Simulation summary

formula  symmetry  method  V/N [Å3/atom]
AuIn3P2Te2  P-4m2  PET-MAD-S 1.6 (machine-learned potential)  29.3
MgSnSe3  R-3  r2SCAN  24.6